Computed values

- bare TiN(100) versus amorphous SiO2 with 4.1 OH per nm², initial uptake of RuO4 after the inhibitor trichloro(propyl)silane (100 Pa; a full layer wherever it stays), precursor at 10 Pa: transition-state theory on optB88-vdW//r²SCAN+rVV10 (no better than guessing on published processes) (remark: r2SCAN+rVV10 missed its lab check on sticking probabilities; first steps on ideal surfaces, not a film's selectivity; one patch of a glass that a learned potential made; the limits are for a further step that takes 1 s or no time; the slab has a lower form; this approach missed its lab check on selectivity; uptake on TiN(100) may be too high) lower limit of log10 of the uptake rate on TiN(100) over that on SiO2 (150 °C) 10.1, lower limit of log10 of the uptake rate on TiN(100) over that on SiO2 (250 °C) 9.0, lower limit of log10 of the uptake rate on TiN(100) over that on SiO2 (350 °C) 8.2, upper limit of log10 of the uptake rate on TiN(100) over that on SiO2 (150 °C) 22.2, upper limit of log10 of the uptake rate on TiN(100) over that on SiO2 (250 °C) 21.1, upper limit of log10 of the uptake rate on TiN(100) over that on SiO2 (350 °C) 20.3